Calculated properties

Task: estimate the r2SCAN meta-GGA result for brittle cleavage parallel to the (010) crystallographic plane of ZrO2 (P2_1/c) (baddeleyite structure, axes a < b < c, β = 99°, cut between atomic planes 0.08 Å apart, with O outermost on both sides).
Answer: density of broken bonds 29.5 per nm² and longitudinal elastic stiffness along the plane's normal 399 GPa